r2SCAN meta-GGA predicts that the (101) twin boundary in MnP-type NiSi with interstitial N (solute concentration at the boundary of 1 atom/1.01 nm²) (remark: not checked against measurements) has an E<sub>seg</sub> at the most stable site, relative to a bulk NiSi interstitial site (negative = bound) of -1.63 eV.

r²SCAN+rVV10 predicts that a shorted capacitor of tetragonal (P4mm) PbZr0.5Ti0.5O3 (001) between Ni(001) electrodes (16 cation planes thick, ending in (Zr,Ti)O2 below and PbO above, ordered alloy, fcc Ni strained to fit the film, single domain, polarized away from the top interface, planes counted from the interface that the polarization points away from) (remark: not checked against measurements; an interface reacted) has an average Bader charge of the cations in cation plane 1 of 1.23 e, an average Bader charge of the cations in cation plane 2 of 2.44 e, an average Bader charge of the cations in cation plane 3 of 1.39 e, an average Bader charge of the cations in cation plane 4 of 2.46 e, an average Bader charge of the cations in cation plane 5 of 1.40 e and an average Bader charge of the cations in cation plane 6 of 2.46 e.

RPBE ΔSCF on r²SCAN+rVV10 geometries gives an N atom (bonded to 2 C and Ta, and to Ru of the surface; one of 2 alike) of intact adsorbed Ta(NtBu)(NEt2)3 on clean (0001) surface of ruthenium (at a coverage of 0.63/nm²) (remark: not checked against measurements) a core-level N 1s binding-energy shift (relative to N bonded to 2 C and Ta in gaseous Ta(NtBu)(NEt2)3, after adding the adsorbate-free surface's work function) of 0.21 eV.

HSE06 hybrid DFT gives a manganese–vacancy defect pair (Mn<sub>Ga</sub>–V<sub>N</sub>) in GaN (charge +2, spin 3/2, about Cs symmetry, nucleus: N with 1 Mn at 1.91 Å and 3 Ga at 1.98 to 1.99 Å, 1.91 Å from the atom with the most spin) (remark: may be spin-contaminated) a ¹⁴N isotropic hyperfine coupling constant of -5.22 MHz, a nitrogen-14 anisotropic hyperfine parameter (A∥ − a)/2 of -2.36 MHz, a ¹⁴N quadrupole coupling constant e²qQ/h of 1.09 MHz, an EFG asymmetry (V<sub>xx</sub> − V<sub>yy</sub>)/V<sub>zz</sub> of 0.28, a Voronoi spin population of the atom of -0.086 electrons and a s contribution to the site's PAW-sphere spin magnetisation of -0.007 electrons.

r2SCAN meta-GGA predicts that missing O atom near the interface of a GeO<sub>2</sub> film on Ge(001) (depth 2.7 Å from interface 1 into amorphous GeO<sub>2</sub>, site bonded to 2 Ge, E<sub>F</sub> at VBM(Ge), relative to gas-phase O<sub>2</sub> molecules) (remark: one site in one model; includes a wider rearrangement of the stack; its rebonding leaves an atom further out short of a bond; not converged with the cell's size; not checked against measurements) has a formation energy of the defect with charge q = -2 of 4.25 eV.

BEEF-vdW on rescaled rev-vdW-DF2 geometries predicts that O diffusion into the Si-terminated (112) surface of tetragonal MoSi<sub>2</sub> (8 O adatoms per cell (9.7 per nm²), the least tightly bound one going from its lowest-energy adsorbed state to its lowest-energy absorbed state up to 2.15 Å deep, the rest staying on the surface) (remark: not checked against measurements; the layer reconstructs the surface, and other reconstructions may be lower; metastable, as a structure with another adatom moved lies lower) has an overall activation energy (no ZPE) of 1.40 eV.

HSE06 hybrid DFT gives a nitrogen–tantalum defect pair (N<sub>O</sub>–Ta<sub>Hf</sub>) in HfO<sub>2</sub> in No. 29 (charge +1, spin 1/2, on the O site with 3 Hf at a mean 2.10 Å, about C1 symmetry, nucleus: O with 1 Ta at 2.14 Å and 3 Hf at 2.16 to 2.28 Å, 2.63 Å from the atom with the most spin) (remark: the electron may be partly the host's own) a smallest-magnitude principal value of the ¹⁷O hyperfine tensor of -10.6 MHz, an intermediate-magnitude principal value of the ¹⁷O hyperfine tensor of -10.7 MHz, a ¹⁷O HFC principal value A<sub>ii</sub> (greatest in magnitude) of -32.6 MHz and a core correction A<sub>1c</sub> to the ¹⁷O Fermi-contact hyperfine coupling of 5.70 MHz.

r²SCAN-D4//ωB97X-D3(BJ) gives the product complex of the gas-phase silylation Ta((CH3)3CN)(N(CH3)2)3 + SiHCl3 → Ta((CH3)3CN)(N(CH3)2)2(SiCl3) + HN(CH3)2 (singlet state) (remark: not checked against measurements) a ΔH(298 K) relative to separated reactants of -35.8 kJ/mol.

HISS predicts that silver at an interstitial site (Ag<sub>i</sub>) in alpha-Al<sub>2</sub>O<sub>3</sub> (overall spin moment 2 μB when the defect charge is +3, 1 μB when it is +2) (remark: the same atoms are lower as another defect; this method missed its lab check) has a trap level E<sub>t</sub> − E<sub>v</sub> (2+/3+) of 1.46 eV and a trap depth E<sub>c</sub> − E<sub>t</sub> (2+/3+) of 7.98 eV.

rev-vdW-DF2 gives the reaction Al(CH3CH(CH2)CH3)3(g) + Ru(C6H6)(chd)(g) → RuAl(s) + 2 C6H6(g) + 3 CH3C(CH2)CH3(g) + 5/2 H2(g) (chd: 1,3-cyclohexadiene) (remark: this method missed its lab check, putting depositions too far uphill) a ΔE<sub>elec</sub> of reaction of -0.22 eV, a Gibbs free energy of reaction at 200 °C and 1 bar partial pressure of each gas of -4.61 eV, a Gibbs free energy of reaction at 300 °C and 1 bar partial pressure of each gas of -5.39 eV and a Gibbs free energy of reaction at 400 °C and 1 bar partial pressure of each gas of -6.17 eV.

r²SCAN with semicore states predicts that an O atom (bonded to 2 Ga and 1 Zn at 1.82 to 2.01 Å) in amorphous gallium zinc oxide with an atomic Ga:Zn ratio of 1:1 (defect-free quenched configuration #3) (remark: such values missed their lab check; a learned potential made the glass) has a ¹⁷O NMR quadrupolar coupling parameter C_Q of 5.79 MHz.

HSE06 hybrid DFT predicts that a fluorine–lanthanum defect pair (F<sub>O</sub>–La<sub>Hf</sub>) in HfZrO<sub>4</sub> in No. 7 (polar orthorhombic phase, Hf and Zr in alternate (001) planes, charge +1, spin 1/2, on the O site with 1 Hf and 2 Zr at a mean 2.11 Å, about C1 symmetry, nucleus: Zr with 7 O at 2.01 to 2.35 Å, 2.11 Å from the atom with the most spin) (remark: a lower, rearranged state exists) has a ⁹¹Zr quadrupole coupling constant C<sub>Q</sub> of -16.2 MHz, an EFG asymmetry (V<sub>xx</sub> − V<sub>yy</sub>)/V<sub>zz</sub> of 0.77, a Voronoi spin population of the atom of -0.012 electrons, a s contribution to the site's PAW-sphere spin magnetisation of -0.003 electrons and a d-orbital spin population in the atom's PAW sphere of -0.009 electrons.

r²SCAN+rVV10 predicts that the band of the bend of CH bonded to two C and Ru (mixed with the C-C stretch of CH bonded to two C and Ru; the 3rd highest in wavenumber of 6 such; 2 modes per cell) at the reacting site after the step RuCp2 → Ru(C5H5)* + C5H5* on clean (111) surface of copper (0.9 nm² per periodic cell) (remark: the product may have lower forms) has a contribution of the assigned motion to the band of 70 %.

HSE06 on r²SCAN+rVV10 geometries gives m-phase Hf<sub>0.5</sub>Zr<sub>0.5</sub>O<sub>2</sub> (P21/c) containing aluminum at 6.25% and tungsten at 3.12% of all cations (0 GPa, Zr<sub>15</sub>Hf<sub>14</sub>Al<sub>2</sub>WO<sub>64</sub> quasirandom supercell, single configuration) (remark: not checked against measurements) an offset of the highest occupied level from that of the polar Pca2_1 phase, aligned at the anions of 0.06 eV and a conduction-band-minimum shift from the polar Pca21 phase's value, anion-aligned of -0.10 eV.

ωB97X-D3(BJ) predicts that the product complex of the gas-phase silylation RhCl3 + SiH2Cl2 → Rh(SiHCl2)Cl2 + HCl (singlet) (remark: a ground state's spin is unsure) has a ΔS(298 K, 1 bar) relative to separated reactants of -154.0 J/(mol K).

LC-ωPBE-D3(BJ)/SMD//B3LYP-D4 predicts that the aqueous cleavage of the Si-Si bond of SiF3-SiH2F (a cluster model of silicon) by water (3 further explicit waters, in pure water, associative path) (remark: this method missed its lab check) has an effective activation Gibbs energy at 25 °C (maximum rise above the lowest preceding minimum, reactants included) of 98.1 kJ/mol and a log10 of the Eyring rate constant per bond (s⁻¹) in pure water at 25 °C of -4.4.